{"compound": "clean TiN(100)", "system": "bis(ethylcyclopentadienyl)ruthenium adsorbed on a full inhibitor layer of trimethoxy(phenyl)silane (bound by SiPh(OMe)3 → SiC8H11O2* + CH3O*; 1.1 per nm²), 1.78 nm² cell", "method": "r2SCAN+rVV10", "d_min(H_molecule–Ti_surface) [Å]": 2.82, "vertical position of the precursor's Ru atom relative to the topmost non-hydrogen atom of the unperturbed layer, positive above [Å]": 0.5, "total Bader charge of the adsorbed molecule [e]": -0.02}